Simulation summary

With PBEsol on HSE06 geometries, we obtain for the complex formed by a magnesium dopant on a gallium site and a nitrogen-site vacancy in wurtzite GaN [P63mc, No. 186] (charge +1, spin 1/2, about Cs symmetry, nucleus: Ga with 4 N at 1.93 to 1.98 Å, 3.06 Å from the atom with the most spin, mean of 2 alike, the lower in isotropic coupling's size of 2 such) (remark: this charge is never the stable one; rough, as it's sensitive to the k-mesh; the isotropic part lacks core polarization) an isotropic hf interaction constant a of ⁶⁹Ga of 28.9 MHz and a ⁶⁹Ga anisotropic hyperfine parameter b (A∥ = a + 2b) of 1.94 MHz.

Calculations on a zinc dopant on a gallium site in monoclinic Ga2O3 (charge 0, spin 1/2, on the Ga site with 4 O at a mean 1.84 Å, about Cs symmetry, nucleus: Ga with 6 O at 1.93 to 2.14 Å, 4.7 Å from the atom with the most spin, mean of 2 alike) with r2SCAN on HSE06 geometries (remark: the isotropic part lacks core polarization; in a test radical the isotropic part was over 25% off the all-electron value) yield an isotropic hf interaction constant a of ⁶⁹Ga of -5.37 MHz and a ⁶⁹Ga anisotropic hyperfine parameter b (A∥ = a + 2b) of 0.38 MHz.